{"formula": "AlGeBO5", "sg": "Pnnm", "xc": "r2SCAN meta-GGA", "mean atomic volume [Å³ per atom]": 10}
{"formula": "Sc2SiTe5", "sg": "C2/m", "xc": "r2SCAN+rVV10", "mean atomic volume [Å³ per atom]": 30}
{"formula": "O5Pd3Sn", "sg": "Cmmm", "xc": "r2SCAN+rVV10", "mean atomic volume [Å³ per atom]": 13}
{"formula": "PtScZn2", "sg": "Fm-3m", "xc": "r2SCAN meta-GGA", "mean atomic volume [Å³ per atom]": 15}